Ca<sub>2</sub>SiS<sub>4</sub> (Fddd), (001) surface, film thickness 11.2 Å by PET-OMat-S (machine-learned potential) => surface energy per unit area 0.4 J/m^2
YScHf<sub>2</sub>P<sub>4</sub> (P2/m), As<sub>P</sub> (next to 3 Hf, 1 Sc and 2 Y), 1-in-16 replacement by DFT-r2SCAN => DOS near E<sub>F</sub> (about ±0.4 eV) 0.324 states/eV per atom
NaC<sub>2</sub>O<sub>2</sub> (P2<sub>1</sub>/c), N<sub>O</sub> (4-fold site), doped with 12.5% nitrogen by DFT (LDA) => net μ<sub>spin</sub> per cell 1 Bohr magnetons, largest on-site spin moment 0.444 Bohr magnetons
Ca<sub>3</sub>Pd<sub>2</sub>Au<sub>7</sub> (C2/m), Na<sub>Ca</sub> (20-fold site), 1-in-9 replacement by DFT-HSE06 => DOS near E<sub>F</sub> (about ±0.4 eV) 0.288 states/eV per atom
Sr<sub>2</sub>CaI<sub>6</sub> (C2/m) by rVV10 => volume per atom 43 Å^3/atom
AgBGeO<sub>4</sub> (I-4) by DFT-PBEsol => effective mass of electrons 0.38 mₑ
Mg<sub>2</sub>SbAsTe<sub>4</sub>Br<sub>2</sub> (Cm) by MACE-MPA-0 (machine-learned potential) => incompressibility 15 GPa
CaB<sub>2</sub>C<sub>2</sub> (I4/mcm), (100) surface, film thickness 8.0 Å by revTPSS => ionization potential 5.0 eV
Co<sub>3</sub>Ga<sub>2</sub>Ge (Cmmm), neutral Va<sub>Ge</sub>, 24-atom simulation cell by HISS (remark: doubtful) => net μ<sub>spin</sub> per cell 15.56 Bohr magnetons
NaFeGe2O6 (C2/c), (001) surface, 10.5 Å film by DFT-HSE06 (remark: not the ground state) => calculated E<sub>gap</sub> 1.8 eV
full-Heusler FeCo<sub>2</sub>Ga, Cd<sub>Ga</sub>, 1-in-8 replacement by DFT-PBEsol => cell length a 5.663 Å, average distance from the impurity site to the 8 nearest atoms 2.529 Å, lattice volume change on a per-atom basis 1.380 %
Pd<sub>2</sub>NiAu (R-3m), (10-10) surface, film thickness 7.9 Å by DFT-PBEsol => DOS near E<sub>F</sub> (about ±0.2 eV) 1.290 states/eV per atom, spin polarization near the Fermi level -63.32 %, largest on-site spin moment 0.954 Bohr magnetons
SrNb<sub>5</sub>O<sub>8</sub> (P4/m) by r2SCAN+SOC => DOS near E<sub>F</sub> (about ±0.4 eV) 0.166 states/eV per atom
LaPd<sub>4</sub>Ga (Cmmm) by DFT-r2SCAN => DOS near E<sub>F</sub> (about ±0.4 eV) 0.338 states/eV per atom
GdSc<sub>3</sub>Cu<sub>16</sub>Ga<sub>4</sub> (P-43m) by DFT-PBEsol => volumetric mass density 8.014 g/cc, mean distance to the closest neighbouring atom 2.552 Å, cell length a 6.903 Å, mean nearest-neighbour (NN) distance of gadolinium for a coordination number of 16 2.947 Å, mean nearest-neighbour (NN) distance of scandium for a coordination number of 16 2.877 Å
Hf2TiN (Immm), (010) surface, 8.1 Å film by DFT-PBEsol => DOS near E<sub>F</sub> (about ±0.2 eV) 0.792 states/eV per atom